According to B3LYP-D4/C-PCM with 12 explicit outer waters, [SnF(OH)2]− in water (trigonal pyramidal, singlet) has an average Sn–F bond length of 2.162 Å, an average Sn–OH bond length of 2.119 Å, a count of donated hydrogen bonds to outer-sphere water of 2 and a number of hydrogen bonds accepted from outer-sphere water molecules of 6.
According to B3LYP-D4/C-PCM with 12 explicit outer waters, aqueous [SnF4(H2O)2] (octahedral, singlet) has an average Sn–F bond length of 1.996 Å, an average Sn–Ow bond distance of 2.109 Å, a count of donated hydrogen bonds to outer-sphere water of 4 and a number of hydrogen bonds accepted from outer-sphere water molecules of 5.